First-principles data

Q: What does PBEsol give for ilmenite-type MnSnO3 [R-3] (+1.5% uniaxial strain along [1-100])?
A: The mean transverse strain is -0.550 %.

Q: What does PBE give for TiNiAl2 [I4/mmm, No. 139] (uniaxial strain ε = +4.5% along [001])?
A: The mean transverse strain is -2.017 %.

Q: What does LDA give for TaPbSe2 [P-6m2, No. 187] (uniaxial strain ε = -3% along [11-20])?
A: The mean transverse strain is 0.574 %.

Q: What does PBE give for InGa2AlAs4 [R3m] (-2% uniaxial strain along [0001])?
A: The mean transverse strain is 0.426 %.

Task: estimate the PBE result for hexagonal BaTiS3 [P6_3/mmc, No. 194] (uniaxial strain ε = -0.5% along [1-100]).
Answer: mean transverse strain 0.123 %

Q: What does PBEsol give for NaMnSb [P4/nmm, No. 129] (uniaxial strain ε = +2% along [110])?
A: The mean transverse strain is -0.481 %.

Task: estimate the PBE result for CdHgSe2 [P3m1, No. 156] (uniaxial strain ε = -1.2% along [1-100]).
Answer: mean transverse strain 0.428 %

Q: What does LDA give for GaInAsSb [R3m] (+4.5% uniaxial strain along [0001])?
A: The mean transverse strain is -0.858 %.

Task: estimate the PBE result for Ca3Hf3Al2C2 [P-4m2] (+1% uniaxial strain along [110]).
Answer: mean transverse strain -0.189 %

Q: What does PBE+D3(BJ) give for In3GaSe4 [P3m1, No. 156] (uniaxial strain ε = -2.4% along [1-100])?
A: The mean transverse strain is 0.601 %.

Task: estimate the PBEsol result for SnSSe [R3m, No. 160] (uniaxial strain ε = +1.6% along [1-100]).
Answer: mean transverse strain -0.353 %

Q: What does PBEsol give for Sc4YN5 [I4/mmm, No. 139] (uniaxial strain ε = -1% along [001])?
A: The mean transverse strain is 0.203 %.